Relaxed structures from a DFT study of randomly placed Al atoms on Zr sites in Zr3Al (Pm-3m); 5.8 per 100 lattice sites, or 8% of the Zr sites

They can include metastable forms, forms that only their symmetry keeps from distorting, and reference structures, such as a clean host or a free molecule. Many lattices were held, and may come from another functional. Learned potentials proposed many of the starting structures, and made any amorphous part.

A periodic cell (64 Al and 144 Zr atoms), relaxed in PBEsol with the lattice free:
208
Lattice="-0.0032 -12.9568 -8.6034 -0.0005 -8.64 12.9081 -17.1943 -0.0033 -0.0015" pbc="T T T"
Zr -6.409 -13.026 -6.455
Zr -2.116 -12.995 -6.476
Zr -12.894 -10.794 -6.454
Zr -8.589 -10.827 -6.482
Zr -4.318 -10.752 -6.513
Al -0.024 -10.824 -6.455
Zr -10.772 -13.043 -6.417
Zr -15.111 -12.945 -6.446
Zr -6.348 -15.129 -4.36
Zr -2.187 -15.141 -4.351
Al -8.592 -12.955 -4.352
Zr -15.124 -10.802 -4.352
Zr -6.417 -10.766 -4.381
Zr -2.138 -10.792 -4.362
Al -8.593 -8.647 -4.356
Al -10.748 -15.159 -4.311
Zr -15.115 -15.145 -4.301
Al -4.261 -12.95 -4.344
Al -0.032 -12.962 -4.31
Al -12.936 -12.946 -4.328
Zr -10.755 -10.727 -4.348
Al -17.177 -8.663 -4.338
Al -12.953 -8.633 -4.34
Al -4.28 -8.645 -4.349
Zr -6.449 -6.556 -4.29
Al -15.035 -6.535 -4.331
Zr -10.732 -6.527 -4.286
Zr -2.132 -6.529 -4.331
Zr -6.437 -12.957 -2.262
Zr -10.777 -12.948 -2.258
Zr -15.031 -17.226 -2.154
Zr -12.801 -15.125 -2.195
Zr -8.642 -15.04 -2.222
Zr -15.055 -12.999 -2.184
Zr -2.135 -12.928 -2.172
Zr -12.967 -10.752 -2.213
Zr -8.594 -10.823 -2.197
Zr -4.295 -10.808 -2.163
Al -15.035 -8.655 -2.241
Zr -6.455 -8.694 -2.154
Zr -10.699 -8.638 -2.158
Zr -2.175 -8.641 -2.169
Zr -17.063 -6.575 -2.209
Zr -13.041 -6.522 -2.201
Zr -8.578 -6.478 -2.171
Zr -4.291 -6.494 -2.195
Zr -10.79 -4.361 -2.199
Zr -15.093 -4.303 -2.227
Zr -6.427 -4.267 -2.223
Zr -2.1 -4.331 -2.203
Zr -6.498 -17.247 -2.138
Zr -4.296 -15.097 -2.104
Zr -0.061 -15.133 -2.133
Zr -17.129 -10.745 -2.134
Al -17.193 -17.255 -0.004
Al -12.853 -17.273 0.006
Zr -15.011 -15.098 0.004
Zr -10.723 -15.086 0.013
Zr -2.186 -15.073 0.047
Zr -6.489 -15.042 0.014
Al -8.619 -12.959 -0.012
Al -4.322 -12.951 0.01
Al -17.18 -12.932 -0.012
Al -12.882 -12.941 -0.019
Zr -6.462 -10.861 0.028
Zr -15.022 -10.752 -0.037
Zr -10.748 -10.819 -0.014
Zr -2.157 -10.806 0.003
Al -8.587 -8.67 -0.008
Al -4.319 -8.661 -0.009
Al -12.878 -8.643 -0.01
Al -0.008 -8.635 0.004
Zr -15.046 -6.55 -0.03
Zr -10.759 -6.487 -0.032
Zr -6.433 -6.464 -0.049
Zr -2.149 -6.497 -0.027
Al -12.929 -4.352 -0.021
Al -0.002 -4.371 -0.025
Al -8.593 -4.318 -0.016
Al -4.274 -4.315 -0.042
Zr -15.089 -2.196 -0.023
Zr -10.769 -2.193 -0.05
Zr -2.114 -2.193 -0.031
Al -8.589 -0.051 0.01
Al -12.929 -0.034 0.014
Al -4.262 -0.047 -0.021
Al -0.015 -0.043 0.01
Al -8.609 -17.205 0.059
Al -4.342 -17.238 0.053
Zr -6.419 -2.184 0.057
Zr -0.006 -19.381 2.087
Zr -17.174 -15.08 2.121
Zr -10.679 -8.655 2.146
Zr -6.473 -8.606 2.138
Zr -8.586 -6.451 2.093
Zr -4.316 -6.524 2.148
Zr -2.187 -4.296 2.147
Al -4.255 -2.158 2.098
Zr -12.897 -19.445 2.172
Zr -8.615 -19.436 2.248
Zr -4.288 -19.418 2.156
Zr -15.047 -17.302 2.157
Zr -10.729 -17.205 2.229
Zr -2.157 -17.222 2.181
Zr -12.876 -15.116 2.202
Zr -4.424 -15.052 2.216
Zr -10.788 -13.003 2.226
Al -6.459 -12.956 2.218
Zr -2.108 -12.95 2.181
Zr -15.024 -12.889 2.165
Zr -8.56 -10.896 2.173
Zr -4.37 -10.858 2.178
Zr -17.184 -10.76 2.157
Zr -12.882 -10.77 2.191
Zr -2.212 -8.667 2.153
Zr -15.034 -8.625 2.167
Zr -12.847 -6.518 2.183
Zr -0.046 -6.527 2.176
Zr -15.047 -4.417 2.179
Zr -10.748 -4.299 2.172
Zr -6.403 -4.306 2.162
Zr -17.154 -2.276 2.207
Zr -12.916 -2.2 2.191
Zr -8.657 -2.182 2.163
Zr -6.483 -17.226 2.256
Zr -8.535 -15.02 2.265
Zr -15.123 -19.478 4.339
Zr -10.776 -19.528 4.342
Zr -6.411 -19.529 4.29
Zr -2.091 -19.481 4.324
Al -12.92 -17.289 4.311
Al -8.609 -17.274 4.326
Al -4.283 -17.261 4.286
Al -0.014 -17.283 4.284
Zr -15.121 -15.117 4.265
Al -10.763 -15.095 4.328
Zr -2.075 -15.07 4.321
Al -6.454 -14.996 4.336
Al -17.177 -12.909 4.322
Al -12.912 -12.944 4.344
Al -8.563 -12.934 4.34
Al -4.33 -12.942 4.347
Zr -2.169 -10.779 4.332
Zr -6.457 -10.733 4.279
Al -12.86 -8.629 4.34
Al -8.572 -8.643 4.312
Al -4.343 -8.641 4.34
Al -0.035 -8.625 4.316
Zr -2.196 -6.501 4.323
Al -12.873 -4.359 4.313
Al -0.025 -4.373 4.328
Al -8.58 -4.312 4.294
Al -4.307 -4.343 4.327
Zr -15.045 -10.718 4.373
Zr -10.728 -10.736 4.354
Zr -15.049 -6.546 4.377
Zr -10.678 -6.537 4.358
Zr -6.468 -6.482 4.376
Zr -15.113 -17.317 6.406
Zr -2.118 -17.309 6.411
Zr -10.745 -17.208 6.398
Zr -6.445 -17.218 6.37
Zr -12.962 -15.147 6.442
Zr -8.585 -15.082 6.417
Zr -4.316 -15.092 6.408
Zr -17.143 -10.721 6.436
Zr -10.673 -4.344 6.406
Zr -17.119 -15.103 6.494
Zr -15.054 -12.977 6.479
Zr -10.775 -13.007 6.461
Zr -2.103 -12.915 6.489
Zr -8.537 -10.871 6.48
Zr -4.377 -10.801 6.505
Zr -12.929 -10.749 6.484
Al -15.031 -8.621 6.495
Zr -10.621 -8.601 6.501
Zr -6.523 -8.619 6.536
Zr -2.218 -8.643 6.488
Zr -17.154 -6.494 6.464
Zr -12.921 -6.493 6.465
Zr -4.323 -6.479 6.527
Al -8.574 -6.443 6.482
Zr -2.174 -4.34 6.476
Zr -6.44 -12.977 6.579
Al -12.936 -12.97 8.58
Al -8.614 -12.979 8.605
Al -4.258 -12.98 8.591
Al -17.166 -12.95 8.61
Zr -10.788 -10.786 8.584
Al -6.483 -10.765 8.603
Zr -2.055 -10.771 8.641
Zr -15.099 -10.688 8.618
Al -17.191 -8.612 8.606
Al -12.883 -8.61 8.615
Al -8.584 -8.644 8.642
Al -4.32 -8.631 8.632
Zr -15.039 -6.496 8.575
Zr -2.131 -6.471 8.626
Zr -10.693 -6.446 8.595
Zr -6.517 -6.404 8.632
Zr -12.907 -10.794 10.724
Zr -8.557 -10.843 10.744
Zr -4.343 -10.822 10.65
Zr -6.456 -8.695 10.73
Al -17.189 -10.826 10.773
Zr -15.107 -8.668 10.817
Zr -10.717 -8.65 10.75
Zr -2.12 -8.699 10.765

A periodic cell (64 Al and 144 Zr atoms), relaxed in PBEsol with the lattice free:
208
Lattice="-12.9131 -8.6279 -4.2958 -8.6191 4.3099 12.9266 -4.2936 12.9343 -8.6087" pbc="T T T"
Zr -14.993 4.268 -10.752
Zr -12.952 6.534 -10.675
Zr -15.034 -2.126 -8.576
Zr -15.075 2.096 -8.629
Al -17.195 4.289 -8.618
Al -12.887 4.297 -8.591
Zr -15.064 6.403 -8.598
Zr -10.781 6.546 -8.562
Al -12.979 8.644 -8.584
Al -8.624 8.673 -8.612
Zr -6.459 10.827 -8.647
Zr -12.837 -2.18 -6.471
Zr -17.242 2.083 -6.455
Zr -12.806 2.11 -6.495
Zr -15.054 4.243 -6.462
Zr -19.339 4.326 -6.46
Zr -17.139 6.49 -6.495
Zr -12.991 6.531 -6.473
Zr -8.618 6.51 -6.454
Al -15.089 8.609 -6.499
Zr -6.452 8.635 -6.53
Zr -10.745 8.697 -6.474
Zr -8.581 10.808 -6.474
Zr -4.307 10.766 -6.484
Zr -6.428 12.958 -6.469
Zr -14.978 -0.022 -6.433
Zr -10.718 0.004 -6.377
Zr -10.767 4.3 -6.446
Al -12.857 -4.321 -4.311
Zr -15.026 -2.185 -4.285
Zr -10.702 -2.226 -4.278
Al -17.193 -0.032 -4.293
Al -12.863 -0.048 -4.256
Al -8.611 0.016 -4.285
Zr -19.35 2.088 -4.329
Zr -15.025 2.113 -4.322
Al -6.569 2.166 -4.307
Al -17.191 4.288 -4.328
Al -12.911 4.338 -4.315
Al -8.62 4.318 -4.31
Al -4.319 4.336 -4.312
Zr -19.351 6.465 -4.302
Zr -15.094 6.511 -4.314
Zr -10.778 6.518 -4.326
Zr -6.462 6.567 -4.285
Al -17.241 8.602 -4.289
Al -12.961 8.62 -4.294
Al -8.612 8.641 -4.319
Al -4.281 8.609 -4.316
Zr -15.171 10.643 -4.255
Zr -10.77 10.729 -4.304
Zr -6.435 10.734 -4.273
Al -8.596 12.9 -4.313
Zr -10.801 2.17 -4.228
Zr -12.803 -6.417 -2.153
Zr -15.113 -4.326 -2.181
Zr -17.238 -2.159 -2.16
Zr -6.553 0.116 -2.177
Zr -17.154 2.129 -2.155
Al -8.618 2.192 -2.191
Zr -4.339 2.16 -2.216
Zr -19.347 4.233 -2.209
Zr -6.513 4.206 -2.195
Zr -15.048 4.341 -2.169
Zr -10.71 4.344 -2.172
Zr -2.155 4.326 -2.193
Zr -4.362 6.483 -2.159
Zr -8.567 6.58 -2.156
Al -6.431 8.624 -2.151
Zr -8.558 10.736 -2.156
Zr -10.765 12.907 -2.168
Zr -8.594 15.047 -2.176
Al -10.736 -4.331 -2.113
Zr -12.741 -2.227 -2.098
Zr -8.727 -2.23 -2.083
Zr -14.997 -0.058 -2.118
Zr -19.355 0.03 -2.066
Zr -10.679 0.048 -2.118
Zr -12.944 2.177 -2.119
Zr -21.511 6.367 -2.142
Zr -17.242 6.394 -2.136
Zr -12.939 6.494 -2.114
Zr -15.143 8.63 -2.06
Zr -10.816 8.61 -2.12
Zr -19.383 8.655 -2.121
Zr -12.94 10.748 -2.141
Al -17.244 10.755 -2.109
Zr -10.712 2.24 -0.053
Zr -15.058 -6.466 -0.028
Al -17.215 -4.338 -0.011
Al -12.865 -4.331 -0.017
Zr -15.078 -2.196 -0.032
Al -10.754 -2.142 0.015
Zr -6.477 -2.125 -0.026
Al -17.168 0.01 0.022
Al -12.855 0.006 0.017
Al -8.66 0.003 0.036
Al -4.352 0.035 -0.027
Zr -15.053 2.194 0.038
Zr -6.546 2.16 0.014
Zr -2.152 2.173 -0.012
Al -21.491 4.29 0.023
Al -17.212 4.31 0.024
Al -12.89 4.339 0.019
Al -8.612 4.347 0.025
Al -4.35 4.309 -0.041
Zr -19.358 6.41 0.017
Zr -23.616 6.499 0.048
Zr -6.491 6.503 -0.047
Al -21.474 8.61 0.048
Al -8.618 8.636 0.047
Zr -19.396 10.786 -0.015
Zr -15.128 10.785 0.004
Zr -10.777 10.758 -0.014
Al -12.941 12.914 0.004
Al -8.601 12.893 -0.012
Zr -10.758 15.062 -0.003
Zr -19.287 2.179 0.068
Zr -15.112 6.452 0.073
Zr -10.741 6.496 0.053
Al -17.275 8.603 0.058
Al -12.949 8.627 0.054
Zr -15.108 -4.316 2.147
Zr -17.18 -2.183 2.108
Zr -12.803 -2.227 2.066
Zr -8.802 -2.219 2.147
Zr -4.353 2.138 2.133
Zr -21.488 2.219 2.14
Zr -23.684 4.266 2.117
Zr -6.537 -0.052 2.174
Zr -19.328 -0.036 2.161
Zr -15.009 -0.024 2.158
Zr -10.784 0.035 2.16
Zr -17.227 2.216 2.19
Zr -12.85 2.195 2.171
Al -19.361 4.294 2.211
Zr -15.006 4.319 2.198
Zr -10.745 4.287 2.242
Zr -6.493 4.328 2.167
Zr -21.378 6.387 2.22
Zr -17.37 6.42 2.233
Zr -12.888 6.478 2.206
Zr -8.622 6.518 2.23
Zr -19.392 8.64 2.229
Zr -15.124 8.616 2.197
Zr -10.782 8.698 2.244
Zr -17.251 10.791 2.245
Zr -12.927 10.778 2.204
Zr -8.62 10.78 2.201
Zr -19.334 12.933 2.162
Zr -15.094 12.947 2.181
Zr -10.762 12.865 2.18
Zr -12.847 15.098 2.179
Zr -8.674 2.158 2.279
Al -17.203 -4.338 4.327
Zr -19.314 -2.183 4.346
Al -8.678 -0.059 4.314
Al -21.503 0.005 4.298
Al -17.161 -0.026 4.298
Al -12.921 -0.033 4.295
Zr -19.341 2.089 4.264
Al -10.811 2.12 4.337
Zr -6.432 2.137 4.312
Zr -15.09 2.151 4.342
Al -21.457 4.286 4.321
Al -17.25 4.315 4.327
Al -8.604 4.318 4.34
Al -19.381 6.433 4.333
Zr -15.072 6.471 4.289
Zr -6.413 6.466 4.319
Al -17.262 8.617 4.341
Al -8.594 8.658 4.345
Zr -15.13 10.792 4.344
Al -10.753 10.798 4.329
Al -12.906 12.939 4.301
Zr -15.043 -2.202 4.352
Al -12.931 4.323 4.353
Zr -10.773 6.49 4.387
Al -12.956 8.635 4.353
Zr -19.302 -0.055 6.403
Zr -15.039 -0.069 6.443
Zr -10.861 -0.033 6.428
Zr -8.694 2.118 6.426
Zr -17.211 2.193 6.429
Zr -10.769 4.276 6.448
Zr -17.284 6.459 6.393
Zr -10.759 8.702 6.449
Zr -12.901 10.791 6.45
Zr -19.298 -4.272 6.485
Al -17.183 -2.158 6.455
Zr -21.525 -2.148 6.467
Zr -12.901 2.197 6.471
Zr -6.445 4.28 6.463
Zr -15.104 4.388 6.522
Zr -12.966 6.482 6.521
Zr -8.578 6.465 6.457
Zr -15.117 8.586 6.517
Al -21.486 -4.286 8.628
Zr -19.279 -2.116 8.599
Al -17.209 -0.012 8.603
Al -12.946 0.001 8.612
Zr -15.116 2.099 8.622
Al -12.945 4.322 8.621
Al -8.591 4.295 8.607
Zr -10.707 6.482 8.559
Zr -10.766 2.135 8.654
Zr -10.751 4.331 10.744
Zr -12.975 2.221 10.766

A periodic cell (64 Al and 144 Zr atoms), relaxed in PBEsol with the lattice free:
208
Lattice="-4.2886 12.9833 0.002 0.003 -0.0017 -17.1967 -17.1689 -4.3324 0.0026" pbc="T T T"
Al -8.545 -0.009 -17.184
Al -4.283 -0.022 -17.185
Zr -10.734 2.149 -17.168
Al -8.559 4.298 -17.187
Al -4.276 4.34 -17.157
Zr -15.014 6.505 -17.188
Zr -6.419 6.497 -17.16
Zr -10.66 10.812 -17.158
Zr -6.492 10.808 -17.18
Zr -17.202 -2.216 -15.1
Zr -12.887 -2.181 -15.081
Zr -15.046 -0.067 -15.056
Zr -17.152 2.177 -15.121
Zr -17.209 6.533 -15.059
Zr -19.322 8.701 -15.088
Zr -8.621 -2.16 -15.027
Zr -2.197 -0.062 -15.027
Zr -10.759 -0.006 -15.029
Zr -6.358 -0.04 -15.023
Zr -8.541 2.135 -15.021
Zr -12.94 2.167 -15.032
Zr -19.286 4.329 -15.034
Zr -10.735 4.293 -15.017
Zr -6.411 4.312 -15.007
Zr -2.128 4.343 -15.028
Zr -15.047 4.362 -15.049
Zr -8.609 6.424 -15.041
Zr -12.834 6.508 -15.023
Zr -4.272 6.535 -14.998
Zr -15.016 8.657 -15.043
Zr -10.686 8.693 -15.023
Zr -6.464 8.714 -15.025
Al -8.565 10.807 -15.023
Zr -4.242 10.825 -15.033
Zr -4.245 2.215 -14.944
Al -17.134 -0.026 -12.895
Al -12.932 -0.021 -12.85
Al -8.579 -0.019 -12.86
Zr -15.084 2.15 -12.874
Zr -10.761 2.141 -12.861
Al -17.166 4.337 -12.892
Al -12.922 4.333 -12.866
Al -8.596 4.314 -12.865
Zr -15.055 6.525 -12.868
Zr -6.456 6.501 -12.922
Al -21.452 8.649 -12.853
Al -17.189 8.688 -12.866
Al -12.862 8.666 -12.863
Al -4.271 8.659 -12.859
Zr -10.675 10.809 -12.928
Zr -6.453 10.816 -12.863
Zr -10.791 -2.17 -12.819
Al -4.276 -0.004 -12.841
Zr -19.238 2.164 -12.841
Zr -6.418 2.152 -12.837
Zr -2.063 2.15 -12.808
Al -4.238 4.354 -12.848
Zr -10.711 6.501 -12.842
Zr -19.295 6.556 -12.805
Al -8.574 8.654 -12.845
Zr -15.049 -2.191 -12.732
Zr -6.436 4.365 -10.784
Al -17.125 -2.22 -10.731
Al -12.929 -2.19 -10.732
Zr -10.78 -0.051 -10.691
Zr -6.406 -0.049 -10.683
Zr -2.18 0.016 -10.726
Zr -15.022 0.065 -10.665
Al -17.143 2.127 -10.679
Zr -12.911 2.205 -10.694
Zr -8.596 2.152 -10.717
Zr -4.29 2.218 -10.696
Zr -19.224 4.235 -10.701
Zr -15.11 4.219 -10.712
Zr -10.762 4.348 -10.724
Zr -2.04 4.372 -10.717
Zr -17.163 6.522 -10.742
Zr -12.942 6.482 -10.707
Zr -8.532 6.473 -10.654
Zr -4.327 6.482 -10.685
Zr -6.434 8.633 -10.677
Al -19.339 8.662 -10.747
Zr -15.001 8.73 -10.724
Zr -10.705 8.662 -10.669
Zr -12.8 10.816 -10.712
Zr -4.263 10.757 -10.733
Zr -8.59 10.797 -10.597
Zr -15.02 -2.233 -8.724
Zr -2.022 2.163 -8.677
Zr -19.299 6.592 -8.675
Al -17.117 -4.303 -8.616
Zr -10.848 -2.202 -8.599
Al -17.117 0.01 -8.588
Al -12.917 -0.001 -8.597
Al -8.592 -0.014 -8.601
Al -4.253 0.034 -8.599
Zr -19.268 2.157 -8.558
Al -15.096 2.171 -8.581
Zr -10.716 2.188 -8.591
Zr -6.439 2.198 -8.607
Al -17.176 4.34 -8.556
Al -12.952 4.321 -8.58
Al -8.575 4.329 -8.599
Al -4.264 4.348 -8.619
Zr -10.79 6.428 -8.557
Al -6.429 6.421 -8.605
Zr -15.085 6.569 -8.623
Al -8.559 8.619 -8.588
Al -17.194 8.661 -8.574
Al -12.888 8.659 -8.578
Al -4.233 8.675 -8.58
Al -10.754 10.79 -8.592
Zr -6.317 10.914 -8.576
Zr -4.323 2.23 -6.561
Zr -8.62 10.795 -6.568
Zr -15.045 0.004 -6.528
Zr -10.743 0.034 -6.503
Zr -6.405 -0.048 -6.528
Zr -2.154 0.041 -6.458
Zr -12.967 2.176 -6.452
Zr -8.487 2.214 -6.496
Zr -10.792 4.307 -6.466
Al -6.407 4.326 -6.486
Zr -2.07 4.323 -6.505
Zr -8.454 6.439 -6.516
Zr -4.398 6.467 -6.524
Zr -10.707 8.646 -6.513
Zr -6.421 8.643 -6.533
Zr -12.834 10.819 -6.469
Zr -17.15 -2.196 -6.379
Zr -12.896 -2.174 -6.403
Zr -17.125 2.174 -6.366
Zr -15.081 4.336 -6.445
Zr -19.289 4.351 -6.417
Zr -17.188 6.5 -6.387
Zr -12.95 6.482 -6.445
Zr -15.023 8.622 -6.397
Zr -4.21 10.842 -6.418
Zr -19.301 8.635 -6.333
Al -4.3 0.019 -4.359
Zr -2.222 6.392 -4.357
Zr -10.641 6.45 -4.372
Al -8.562 8.598 -4.375
Al -4.306 8.643 -4.351
Zr -6.523 10.816 -4.385
Zr -15.037 -2.091 -4.292
Zr -10.676 -2.072 -4.329
Al -17.202 -0.014 -4.294
Al -12.863 0.006 -4.322
Al -8.518 0.029 -4.336
Al -0.046 -0.001 -4.301
Zr -15.016 2.076 -4.252
Zr -10.702 2.16 -4.349
Zr -6.366 2.199 -4.328
Zr -2.229 2.206 -4.283
Al -17.185 4.312 -4.293
Al -12.901 4.327 -4.318
Al -8.539 4.301 -4.326
Al -4.319 4.317 -4.341
Zr -6.412 6.415 -4.33
Al -19.32 6.466 -4.297
Al -15.027 6.471 -4.313
Al -17.143 8.67 -4.296
Al -12.835 8.653 -4.332
Zr -10.673 10.824 -4.31
Zr -17.168 -2.197 -2.176
Zr -12.867 -2.176 -2.192
Zr -2.233 0.023 -2.186
Zr -6.362 0.053 -2.151
Zr -17.237 2.159 -2.175
Zr -12.852 2.174 -2.174
Al -4.298 2.157 -2.161
Zr -10.74 4.336 -2.161
Zr -19.332 4.398 -2.204
Zr -15.038 4.37 -2.194
Zr -8.533 6.426 -2.161
Zr -17.147 6.496 -2.207
Zr -12.912 6.492 -2.206
Zr -4.279 6.543 -2.162
Zr -19.314 8.572 -2.224
Zr -14.993 8.627 -2.22
Zr -10.692 8.606 -2.189
Zr -6.448 8.634 -2.191
Zr -8.58 10.736 -2.225
Zr -12.801 10.83 -2.173
Zr -4.333 10.82 -2.22
Zr -15.035 0.004 -2.133
Zr -10.706 0.002 -2.149
Zr -8.592 2.173 -2.15
Zr -6.375 4.26 -2.098
Zr -2.199 4.265 -2.134
Zr -15.027 -2.202 -0.057
Zr -10.726 -2.17 -0.04
Al -17.199 -0.026 -0.009
Al -12.886 -0.006 -0.004
Zr -6.361 2.14 0.001
Zr -2.215 2.134 -0.028
Zr -15.033 2.175 -0.039
Al -12.886 4.339 -0.005
Al -17.18 4.354 -0.041
Zr -19.323 6.508 -0.015
Zr -10.719 6.478 -0.013
Zr -2.167 6.524 -0.025
Al -8.576 8.632 -0.003
Al -17.159 8.651 -0.045
Al -12.848 8.661 -0.015
Al -4.306 8.685 -0.005
Al -4.333 12.957 -0.034

A periodic cell (52 Al and 156 Zr atoms), relaxed in PBEsol with the lattice free:
208
Lattice="-0.0047 -13.0379 -8.6316 -0.0001 -8.6894 12.9436 -17.3116 -0.0045 -0.0028" pbc="T T T"
Zr -15.152 -13.042 -6.476
Zr -10.824 -13.041 -6.475
Zr -6.496 -13.04 -6.475
Zr -2.169 -13.039 -6.475
Zr -12.987 -10.867 -6.476
Zr -8.66 -10.866 -6.475
Zr -4.332 -10.866 -6.475
Zr -0.004 -10.864 -6.474
Zr -15.152 -15.214 -4.32
Zr -10.824 -15.213 -4.32
Zr -6.496 -15.212 -4.319
Zr -2.168 -15.21 -4.318
Al -12.988 -13.041 -4.318
Al -8.66 -13.039 -4.317
Al -4.332 -13.039 -4.316
Al -0.004 -13.037 -4.316
Zr -15.151 -10.868 -4.32
Zr -10.823 -10.867 -4.319
Zr -6.495 -10.866 -4.318
Zr -2.168 -10.865 -4.318
Al -12.987 -8.695 -4.317
Al -8.659 -8.694 -4.316
Al -4.331 -8.693 -4.316
Al -0.003 -8.692 -4.315
Zr -15.15 -6.523 -4.319
Zr -10.822 -6.521 -4.318
Zr -6.494 -6.52 -4.318
Zr -2.166 -6.52 -4.318
Zr -12.988 -15.213 -2.162
Zr -8.661 -15.212 -2.161
Zr -4.332 -15.21 -2.16
Zr -0.004 -15.209 -2.159
Zr -15.151 -13.041 -2.162
Zr -10.823 -13.04 -2.161
Zr -6.496 -13.039 -2.16
Zr -2.167 -13.038 -2.159
Zr -12.987 -10.867 -2.161
Zr -8.659 -10.865 -2.16
Zr -4.331 -10.865 -2.159
Zr -0.003 -10.864 -2.159
Zr -15.15 -8.696 -2.161
Zr -10.822 -8.694 -2.16
Zr -6.494 -8.693 -2.159
Zr -2.166 -8.692 -2.159
Zr -12.986 -6.521 -2.161
Zr -8.658 -6.52 -2.159
Zr -4.33 -6.519 -2.159
Zr -0.002 -6.518 -2.159
Zr -15.149 -4.35 -2.161
Zr -10.821 -4.349 -2.16
Zr -6.493 -4.348 -2.159
Zr -2.165 -4.347 -2.159
Al -12.988 -17.386 -0.003
Al -8.661 -17.385 -0.003
Al -4.333 -17.384 -0.002
Al -0.004 -17.383 -0.001
Zr -15.151 -15.213 -0.005
Zr -10.824 -15.212 -0.005
Zr -6.496 -15.211 -0.004
Zr -2.167 -15.21 -0.003
Al -12.987 -13.04 -0.003
Al -8.66 -13.039 -0.002
Al -4.331 -13.038 -0.001
Al -0.003 -13.037 -0.001
Zr -15.15 -10.868 -0.005
Zr -10.822 -10.866 -0.004
Zr -6.494 -10.865 -0.004
Zr -2.166 -10.864 -0.003
Al -12.986 -8.694 -0.002
Al -8.658 -8.693 -0.002
Al -4.33 -8.692 -0.001
Al -0.002 -8.691 0
Zr -15.15 -6.522 -0.004
Zr -10.822 -6.521 -0.003
Zr -6.493 -6.52 -0.003
Zr -2.165 -6.519 -0.002
Al -12.985 -4.349 -0.001
Al -8.657 -4.348 0
Al -4.329 -4.347 0
Al -0.001 -4.346 0
Zr -15.148 -2.177 -0.003
Zr -10.82 -2.175 -0.002
Zr -6.492 -2.175 -0.002
Zr -2.164 -2.174 -0.002
Al -12.984 -0.004 -0.001
Al -8.656 -0.003 0
Al -4.328 -0.002 0
Al 0 0 0.001
Zr -12.988 -19.558 2.153
Zr -8.661 -19.557 2.153
Zr -4.333 -19.556 2.154
Zr -0.005 -19.554 2.155
Zr -15.151 -17.387 2.153
Zr -10.824 -17.386 2.153
Zr -6.496 -17.384 2.154
Zr -2.168 -17.383 2.154
Zr -12.987 -15.212 2.153
Zr -8.66 -15.211 2.153
Zr -4.332 -15.21 2.154
Zr -0.003 -15.209 2.155
Zr -15.15 -13.041 2.153
Zr -10.823 -13.04 2.153
Zr -6.495 -13.038 2.154
Zr -2.166 -13.037 2.155
Zr -12.986 -10.867 2.154
Zr -8.659 -10.865 2.154
Zr -4.33 -10.864 2.155
Zr -0.002 -10.863 2.156
Zr -15.15 -8.695 2.154
Zr -10.822 -8.694 2.154
Zr -6.493 -8.693 2.155
Zr -2.165 -8.692 2.156
Zr -12.986 -6.521 2.155
Zr -8.657 -6.52 2.155
Zr -4.329 -6.519 2.156
Zr -0.001 -6.517 2.157
Zr -15.149 -4.349 2.155
Zr -10.821 -4.348 2.156
Zr -6.492 -4.348 2.156
Zr -2.164 -4.346 2.157
Zr -12.984 -2.175 2.155
Zr -8.656 -2.175 2.156
Zr -4.328 -2.173 2.157
Zr -0.001 -2.172 2.157
Zr -15.152 -19.558 4.309
Zr -10.824 -19.557 4.31
Zr -6.496 -19.556 4.31
Zr -2.168 -19.555 4.311
Al -12.987 -17.385 4.312
Al -8.66 -17.384 4.312
Al -4.332 -17.383 4.312
Al -0.004 -17.382 4.313
Zr -15.15 -15.213 4.31
Zr -10.823 -15.211 4.31
Zr -6.495 -15.21 4.31
Zr -2.167 -15.21 4.311
Al -12.986 -13.04 4.312
Al -8.659 -13.039 4.312
Al -4.331 -13.037 4.313
Al -0.003 -13.037 4.314
Zr -15.149 -10.867 4.31
Zr -10.822 -10.866 4.311
Zr -6.494 -10.865 4.311
Zr -2.166 -10.864 4.312
Al -12.986 -8.694 4.313
Al -8.658 -8.693 4.313
Al -4.329 -8.692 4.314
Al -0.002 -8.691 4.315
Zr -15.149 -6.522 4.311
Zr -10.821 -6.521 4.311
Zr -6.493 -6.519 4.312
Zr -2.164 -6.518 4.313
Al -12.985 -4.349 4.313
Al -8.657 -4.348 4.314
Al -4.328 -4.346 4.315
Al -0.001 -4.345 4.316
Zr -15.151 -17.386 6.468
Zr -10.823 -17.384 6.468
Zr -6.495 -17.383 6.469
Zr -2.168 -17.383 6.469
Zr -12.987 -15.211 6.468
Zr -8.659 -15.21 6.468
Zr -4.331 -15.209 6.469
Zr -0.003 -15.208 6.47
Zr -15.15 -13.04 6.468
Zr -10.822 -13.039 6.469
Zr -6.494 -13.038 6.469
Zr -2.166 -13.037 6.47
Zr -12.985 -10.866 6.469
Zr -8.657 -10.865 6.469
Zr -4.33 -10.864 6.47
Zr -0.002 -10.863 6.471
Zr -15.149 -8.695 6.469
Zr -10.821 -8.694 6.469
Zr -6.493 -8.693 6.47
Zr -2.165 -8.691 6.471
Zr -12.985 -6.521 6.469
Zr -8.657 -6.52 6.47
Zr -4.329 -6.518 6.471
Zr -0.001 -6.517 6.472
Zr -15.147 -4.349 6.47
Zr -10.82 -4.348 6.47
Zr -6.492 -4.347 6.471
Zr -2.164 -4.345 6.472
Al -12.986 -13.039 8.627
Al -8.658 -13.038 8.628
Al -4.33 -13.037 8.628
Al -0.002 -13.036 8.629
Zr -15.149 -10.867 8.625
Zr -10.82 -10.866 8.626
Zr -6.493 -10.865 8.626
Zr -2.165 -10.864 8.627
Al -12.985 -8.694 8.628
Al -8.657 -8.693 8.628
Al -4.329 -8.692 8.629
Al -0.001 -8.69 8.63
Zr -15.147 -6.521 8.626
Zr -10.82 -6.521 8.626
Zr -6.492 -6.519 8.627
Zr -2.164 -6.518 8.628
Zr -12.985 -10.865 10.784
Zr -8.657 -10.865 10.785
Zr -4.329 -10.864 10.785
Zr -0.001 -10.862 10.786
Zr -15.148 -8.694 10.784
Zr -10.82 -8.693 10.785
Zr -6.492 -8.692 10.785
Zr -2.164 -8.691 10.786
